Calculated properties

According to r2SCAN, Sn3GeSe8 [C2] has a CBM effective mass of 0.28 m₀. According to PBEsol, AuGaSeS [C2] has a CBM effective mass of 0.67 m₀.